r2SCAN+rVV10 run on hcp Co (P6₃/mmc, no. 194) finished: density of states within about 0.2 eV of the Fermi energy = 0.767 states/eV per atom, Fermi-surface average of vF = 4.051 10⁵ m/s, near-EF spin polarization = -68.25 %, largest atomic spin magnetic moment = 1.781 μB; vs measured: ordered moment 1.72 μB (for Co, 0 K, neutron diffraction)
DFT-PBE run on Fe₂OTe (P2₁/m, no. 11) finished: volumetric mass density = 6.060 g/cc, average nearest-neighbor distance = 2.095 Å, lattice constant a = 6.142 Å, b lattice parameter = 3.537 Å, unit cell dimension c = 6.798 Å, cell angle beta (conventional cell) = 108.7 deg